Task: estimate the r2SCAN+rVV10 with HSE06 band edges result for Fd-3m Lu2Ti2O7(110) on Pm-3m SrTiO3(110).
Answer: valence band lineup (Lu2Ti2O7 measured from SrTiO3) -0.472 eV and conduction band lineup (Lu2Ti2O7 measured from SrTiO3) 0.464 eV